First-principles data

| compound | symmetry | case | method | remark | surface energy γ [J/m²] |
|---|---|---|---|---|---|
| Al4GaP4As(010) surface | #8 | 3.9 Å thick film | WC | doubtful: it includes the strain energy of another functional's geometry | 0.8 |
| NbAu2 | P6/mmm | (10-10) surface, 16.0 Å film | HSEsol+SOC | doubtful: it includes the strain energy of another functional's geometry | 2.5 |
| VAl2O5(010) surface | #63 | 9.3 Å thick film | r2SCAN meta-GGA | - | 1.2 |
| HfMoO4 | I41/amd | (110) surface, 5.3 Å film | r²SCAN+D3(BJ)-ATM | - | 2.1 |